DFT results

* monoclinic InAlGaAs<sub>2</sub>Sb (Cm): LDA volume 26 Å³/atom
* SrAs (Immm): PET-OMat-S (machine-learned potential) volume 33 Å³/atom
* tetragonal GaBP<sub>2</sub> (P-4m2), +2.4% biaxial strain in the (110) plane: rSCAN volume 16 Å³/atom
* orthorhombic LaYPtGe (Amm2): optB86b-vdW volume 24 Å³/atom
* potassium indium bismuth iodide K2InBiI6 (R-3): PET-MAD-S 1.6+D3(BJ) (machine-learned potential) volume 45 Å³/atom
* tetragonal TiCo<sub>4</sub>Al<sub>3</sub> (I4/mmm): PET-OMat-S (machine-learned potential) volume 12 Å³/atom
* tetragonal Ca<sub>4</sub>GeSe<sub>5</sub> (I4): r2SCAN volume 26 Å³/atom
* rhombohedral BaNi<sub>3</sub> (R-3m): PBEsol volume 19 Å³/atom
* trigonal PbClBr (P3m1): LDA volume 31 Å³/atom
* PrMn2SiGe (Cmcm): MACE-MPA-0 (machine-learned potential) volume 18 Å³/atom
* Sc3CuO6 (P-1): MACE-MPA-0 (machine-learned potential) volume 11 Å³/atom
* BaZnAl3 (I4mm): r2SCAN+SOC volume 23 Å³/atom
* CdBe3S3Se (Pmm2), -1.5% uniaxial strain along [100]: MACE-MPA-0 (machine-learned potential) volume 18 Å³/atom
* barium yttrium telluride BaYTe2 (R-3m): MACE-MPA-0 (machine-learned potential) volume 35 Å³/atom
* tetragonal CaCo<sub>2</sub>Si<sub>2</sub> (I4/mmm), -1.2% biaxial strain in the (001) plane: LDA volume 14 Å³/atom
* cubic Mg<sub>4</sub>ZnCd<sub>3</sub>Ga<sub>4</sub> (P-43m): PET-OMAD-S (machine-learned potential) volume 21 Å³/atom
* Ag2HgSnS3Se (Cm), +2% uniaxial strain along [010]: AM05 volume 25 Å³/atom
* MgCd2Zn3S6 (Pmm2): PET-OMAD-S+D3(BJ) (machine-learned potential) volume 21 Å³/atom
* SnPb5Te6 (P-31m): LAK volume 38 Å³/atom
* tetragonal CaSn<sub>2</sub>Bi (P4/mmm): r2SCAN volume 28 Å³/atom
* orthorhombic In<sub>2</sub>NSb (Pmc2<sub>1</sub>): r2SCAN volume 24 Å³/atom
* monoclinic V<sub>4</sub>Ni (C2/m), -1.5% biaxial strain in the (001) plane: MEAM (force field) volume 13 Å³/atom
* rhombohedral Al<sub>5</sub>P<sub>2</sub>AsSb<sub>2</sub> (R3m): HISS+SOC volume 24 Å³/atom
* orthorhombic IrAlS (Pmn2<sub>1</sub>): MACE-MPA-0 (machine-learned potential) volume 17 Å³/atom
* tetragonal Fe<sub>2</sub>Ga (I4/mcm): SevenNet-l3i5 (machine-learned potential) volume 14 Å³/atom
* orthorhombic Al<sub>5</sub>P<sub>2</sub>As<sub>3</sub> (Imm2): PBEsol volume 22 Å³/atom
* HgPbSSe (P63mc): LDA volume 30 Å³/atom
* lead hafnium niobium oxide Pb2HfNbO6 (R3m): HSE03 volume 14 Å³/atom
* trigonal Ta<sub>4</sub>VC<sub>2</sub>N<sub>3</sub> (P3m1): SevenNet-0 (machine-learned potential) volume 11 Å³/atom
* Ga2Al3N5 (I4/mmm), at 6 GPa: PET-OMAD-S (machine-learned potential) volume 9 Å³/atom
* orthorhombic In<sub>3</sub>AlSb<sub>4</sub> (Pmm2): MACE-MPA-0 (machine-learned potential) volume 34 Å³/atom
* cubic LiZrPtGa (F-43m), +1.5% biaxial strain in the (001) plane: r2SCAN volume 16 Å³/atom